DFT results

HSE06 on r2SCAN geometries run on low-density amorphous InGaZnO4 (5.24 g/cm³), O atom (bonded to 2 Ga and 1 Zn at 1.87 to 2.07 Å), defect-free, quenched sample 5 (remark: such values missed their lab check; a learned potential made the glass) finished: oxygen-17 quadrupolar coupling C_Q = 5.01 MHz